First-principles data

When MgNi2Ga (space group Fm-3m, no. 225) is calculated with r2SCAN+rVV10, the near-Fermi-level density of states (DOS, window half-width ≈ 0.4 eV) is 0.562 states/eV per atom.